LAK + Boltzmann transport with a constant mean free path run on tungsten cobalt phosphide (WCoP) [Pnma], r2SCAN structure, axes b < a < c (remark: not checked against measurements) finished: transverse orbital magnetoresistance Δρ/ρ (averaged over three axes, with field times mean free path at 100 T nm) = 1.9 %, transverse orbital magnetoresistance Δρ/ρ (averaged over three axes, with field times mean free path at 1000 T nm) = 47 %, longitudinal orbital magnetoresistance Δρ/ρ (averaged over three axes, with field times mean free path at 100 T nm) = 0.72 %, longitudinal orbital magnetoresistance Δρ/ρ (averaged over three axes, with field times mean free path at 1000 T nm) = 14 %
HSE06 + Boltzmann transport with a constant mean free path run on La3Ga intermetallic [Pm-3m], r2SCAN structure (remark: not checked against measurements; the lattice has imaginary phonons at 295 K in one or more functionals) finished: transverse orbital magnetoresistance Δρ/ρ (averaged over three axes, with field times mean free path at 100 T nm) = 1.7 %, transverse orbital magnetoresistance Δρ/ρ (averaged over three axes, with field times mean free path at 1000 T nm) = 38 %, longitudinal orbital magnetoresistance Δρ/ρ (averaged over three axes, with field times mean free path at 100 T nm) = 1.4 %, longitudinal orbital magnetoresistance Δρ/ρ (averaged over three axes, with field times mean free path at 1000 T nm) = 27 %